First-principles data

formula  case  theory  remark  result
amorphous InGaZnO4 with a low mass density of 5.53 g cm⁻³  In atom (bonded to 5 O at 2.07 to 2.27 Å), no defects, quench #8  r2SCAN with semicore states  such values missed their lab check, which had only other elements; a learned potential made the glass  indium-115 quadrupolar coupling C_Q 192 MHz
glassy In2O3  In atom (bonded to 5 O at 2.08 to 2.22 Å), no defects, quench #1  r2SCAN with semicore states  such values missed their lab check, which had only other elements; a learned potential made the glass  indium-115 quadrupolar coupling C_Q 268 MHz
amorphous phase of In-Ga-Zn-O with 3:2:1 cation stoichiometry  In atom (bonded to 5 O at 2.06 to 2.20 Å), no defects, quench #1  HSE06 on r2SCAN geometries  such values missed their lab check, which had only other elements; a learned potential made the glass; the sign means little, as η is near 1  indium-115 quadrupolar coupling C_Q 111 MHz
amorphous phase of In-Ga-Zn-O with 1:3:2 cation stoichiometry  In atom (neighbours O at 2.18, 2.24 and 2.29 Å; H at 1.86 Å; nearest metal Zn at 2.68 Å; 1.86 Å from the defect) at an O vacancy holding one H (charge -1; as H on metal; the missing O was bonded to 2 In, 1 Ga and 1 Zn; nearest metals In at 2.0 Å, In at 2.2 Å, Ga at 2.2 Å, Zn at 2.3 Å and Ga at 3.5 Å)  DFT (r2SCAN)  such values missed their lab check, which had only other elements; a learned potential made the glass; metals trap two of the electrons, and in HSE06 such forms are almost never as stable as charge +1  indium-115 quadrupolar coupling C_Q 197 MHz; asymmetry parameter of the nuclear quadrupole interaction 0.70
amorphous In-Ga-Zn oxide (In:Ga:Zn = 4:1:1)  In atom (bonded to 5 O; 3.68 Å from the defect) at an O vacancy (charge 0; the missing O was bonded to 3 In and 1 Zn; nearest metals Zn at 1.9 Å, In at 2.0 Å, In at 2.1 Å, In at 2.3 Å and In at 3.7 Å)  DFT (r2SCAN)  such values missed their lab check, which had only other elements; a learned potential made the glass; it may ionize in a larger cell  indium-115 quadrupolar coupling C_Q -208 MHz; asymmetry parameter of the nuclear quadrupole interaction 0.74
amorphous In-Ga oxide (In:Ga = 2:1)  In atom (with a share of the trapped electrons; neighbours O at 2.09, 2.25, 2.35, 2.40, 2.42 and 2.46 Å; nearest metal In at 2.90 Å; 6.41 Å from the defect) at interstitial H (charge -1; as a hydroxyl; nearest metals Ga at 2.3 Å, In at 2.6 Å, Ga at 2.7 Å, In at 3.0 Å and Ga at 3.5 Å)  LAK on r2SCAN geometries  such values missed their lab check, which had only other elements; a learned potential made the glass; it may ionize in a larger cell; metals trap two of the electrons, and in HSE06 such forms are almost never as stable as charge +1; includes a lasting rearrangement of the glass  indium-115 quadrupolar coupling C_Q -282 MHz; asymmetry parameter of the nuclear quadrupole interaction 0.57
amorphous phase of In-Ga-Zn-O with 2:1:1 cation stoichiometry  In atom (with a share of the trapped electrons; neighbours O at 2.10, 2.14 and 2.26 Å; nearest metal Zn at 2.76 Å; 4.51 Å from the defect) at an O vacancy holding one H (charge -1; as H on metal; the missing O was bonded to 2 Ga and 1 Zn; nearest metals Ga at 1.7 Å, Ga at 1.9 Å, Zn at 2.4 Å, Ga at 2.6 Å and Ga at 3.7 Å)  HSE06 on r2SCAN geometries  such values missed their lab check, which had only other elements; a learned potential made the glass; the structure isn't a minimum in HSE06; metals trap two of the electrons, and in HSE06 such forms are almost never as stable as charge +1  indium-115 quadrupolar coupling C_Q -348 MHz; asymmetry parameter of the nuclear quadrupole interaction 0.53
amorphous In-Ga-Zn oxide (In:Ga:Zn = 3:1:2)  In atom (bonded to 5 O; to 4 O without the defect; 3.39 Å from the defect) at an O vacancy (charge +2; the missing O was bonded to 1 In, 1 Ga and 2 Zn; nearest metals Zn at 2.6 Å, Zn at 2.9 Å, Ga at 3.1 Å, In at 3.1 Å and In at 3.4 Å)  LAK on r2SCAN geometries  such values missed their lab check, which had only other elements; a learned potential made the glass; includes a lasting rearrangement of the glass  indium-115 quadrupolar coupling C_Q 274 MHz
amorphous indium zinc oxide with an atomic In:Zn ratio of 5:1  In atom (bonded to 5 O at 2.06 to 2.43 Å), no defects, quench #2  LAK on r2SCAN geometries  such values missed their lab check, which had only other elements; a learned potential made the glass; the sign means little, as η is near 1  indium-115 quadrupolar coupling C_Q -271 MHz
amorphous phase of In-Ga-Zn-O with 5:1:3 cation stoichiometry  In atom (bonded to 6 O; to 5 O without the defect; 3.86 Å from the defect) at an O vacancy holding one H (charge +1; as H on metal; the missing O was bonded to 1 Ga and 2 Zn; nearest metals Ga at 1.9 Å, Zn at 2.0 Å, Zn at 2.3 Å, In at 3.0 Å and Ga at 3.4 Å)  HSE06 on r2SCAN geometries  such values missed their lab check, which had only other elements; a learned potential made the glass; the sign means little, as η is near 1  indium-115 quadrupolar coupling C_Q -202 MHz
amorphous phase of In-Ga-Zn-O with 3:1:1 cation stoichiometry  In atom (neighbours O at 2.08, 2.08, 2.12 and 2.14 Å; H at 1.82 Å; nearest metal Zn at 3.28 Å; 1.82 Å from the defect) at an O vacancy holding one H (charge +1; as H on metal; the missing O was bonded to 3 In; nearest metals In at 2.1 Å, In at 2.1 Å, In at 2.1 Å, Ga at 3.5 Å and In at 3.8 Å)  HSE06 on r2SCAN geometries  such values missed their lab check, which had only other elements; a learned potential made the glass  indium-115 quadrupolar coupling C_Q 349 MHz; asymmetry parameter of the nuclear quadrupole interaction 0.12
amorphous phase of In-Ga-Zn-O with 4:2:3 cation stoichiometry  In atom (bonded to 6 O at 2.10 to 2.43 Å), no defects, quench #2  DFT (r2SCAN)  such values missed their lab check, which had only other elements; a learned potential made the glass; the sign means little, as η is near 1  indium-115 quadrupolar coupling C_Q 257 MHz; asymmetry parameter of the nuclear quadrupole interaction 0.90
amorphous phase of In-Ga-Zn-O with 10:1:1 cation stoichiometry  In atom (neighbours O at 2.12, 2.18, 2.19, 2.19 and 2.44 Å; H at 1.78 Å; nearest metal Ga at 3.19 Å; 1.78 Å from the defect) at interstitial H (charge -1; as H on metal; nearest metals In at 1.8 Å, In at 2.0 Å, Ga at 3.2 Å, In at 3.3 Å and Zn at 3.5 Å)  LAK on r2SCAN geometries  such values missed their lab check, which had only other elements; a learned potential made the glass; usually not the lowest form at this charge  indium-115 quadrupolar coupling C_Q -219 MHz; asymmetry parameter of the nuclear quadrupole interaction 0.66
amorphous In-Zn oxide (In:Zn = 1:1)  In atom (with a share of the trapped electrons; neighbours O at 2.07, 2.22, 2.23 and 2.27 Å; nearest metal Zn at 2.80 Å; 3.29 Å from the defect) at interstitial H (charge -1; as a hydroxyl; nearest metals In at 2.6 Å, In at 2.7 Å, In at 2.7 Å, Zn at 2.9 Å and Zn at 3.1 Å)  HSE06 on r2SCAN geometries  such values missed their lab check, which had only other elements; a learned potential made the glass; metals trap two of the electrons, and in HSE06 such forms are almost never as stable as charge +1; includes a lasting rearrangement of the glass  indium-115 quadrupolar coupling C_Q -133 MHz; asymmetry parameter of the nuclear quadrupole interaction 0.37